Computed values

Task: estimate the r2SCAN+rVV10 with HSE06 band edges result for a Pd3Te2(010) contact to CaHBr(001) (remark: this method failed a lab check: a barrier's change between two metals on one substrate).
Answer: n-type Schottky barrier 1.95 eV and p-type Schottky barrier 3.20 eV

Task: estimate the r2SCAN+rVV10 with HSE06 band edges result for P4/mmm TiAl(110) on Fm-3m NaF(100) (remark: this method failed a lab check: a barrier's change between two metals on one substrate).
Answer: n-type Schottky barrier 2.53 eV and p-type Schottky barrier 6.31 eV

Q: What does r2SCAN+rVV10 with HSE06 band edges give for monolayer GaSe on Pb(100) (remark: this method failed a lab check: a barrier's change between two contacts, against spectra)?
A: The n-type Schottky barrier is 0.642 eV and the p-type Schottky barrier is 2.345 eV.

Task: estimate the r2SCAN with HSE06 band edges result for Sc2Pt on a 4H-SiC(0001) substrate (remark: this method failed its lab check).
Answer: n-type Schottky barrier 1.07 eV and p-type Schottky barrier 2.07 eV

Task: estimate the r2SCAN with HSE06 band edges result for WGe2 on ZnO(0001) (remark: this method failed its lab check).
Answer: n-type Schottky barrier 0.03 eV and p-type Schottky barrier 2.46 eV

Task: estimate the r2SCAN with HSE06 band edges result for SrSi on a SiGe(110) substrate.
Answer: n-type Schottky barrier 0.64 eV and p-type Schottky barrier 0.40 eV

Q: What does r2SCAN meta-GGA give for H_i at the Ti3SiC2(0001)/4H-SiC(0001) interface (3.05×10¹⁴ per cm²) (remark: a nearly equal site gives another shift; the cell has a built-in field; an idealized interface; this method failed its lab check on Si and Ge)?
A: The electron Schottky barrier height is 0.78 eV and the p-type Schottky barrier height is 1.82 eV.

Q: What does r2SCAN+rVV10 with HSE06 band edges give for the rock salt-structured CaO(001)/Ag(111) interface?
A: The n-type Schottky barrier is 3.01 eV.